DFT results

Task: estimate the transition-state theory on rev-vdW-DF2//r2SCAN+rVV10 result for the reaction C3H9OSi* + H2 → C3H10OSi + H* at a full inhibitor layer of chlorotrimethylsilane (bound by SiMe3Cl + H* → SiC3H9* + HCl; 2.7 per nm²) on amorphous Al2O3 with 7.2 OH/nm² (in-plane cell area 1.11 nm², pressure of the gas 10 Pa) (remark: r2SCAN+rVV10 missed its lab check on layers' densities and losses; one patch of a glass that a learned potential made; other bonds change too; the slab has a lower form).
Answer: common logarithm of the net per-site reaction rate in s⁻¹ at 150 °C, competition from other reactions ignored -18.4, common logarithm of the net per-site reaction rate in s⁻¹ at 250 °C, competition from other reactions ignored -14.2, common logarithm of the net per-site reaction rate in s⁻¹ at 350 °C, competition from other reactions ignored -11.5 and common logarithm of the net per-site reaction rate in s⁻¹ at 450 °C, competition from other reactions ignored -9.6

Q: What does transition-state theory on optB88-vdW//r2SCAN+rVV10 give for the reaction Ti(NMe2)4 → C8H23N4Ti* + H* (by C-H scission; Ti(NMe2)4 = tetrakis(dimethylamido)titanium) at a full inhibitor layer of aniline (bound by aniline → C6H6N* + ½ H2; 1.9 per nm²) on bare Ru(0001) (1.57 nm² cell, gas at 10 Pa) (remark: not checked against measurements; assumes that the H is carried off; with estimated vibrations)?
A: The common logarithm of the net per-site reaction rate in s⁻¹ at 150 °C, competition from other reactions ignored is -2.1, the common logarithm of the net per-site reaction rate in s⁻¹ at 250 °C, competition from other reactions ignored is -3.1 and the common logarithm of the net per-site reaction rate in s⁻¹ at 350 °C, competition from other reactions ignored is -3.6.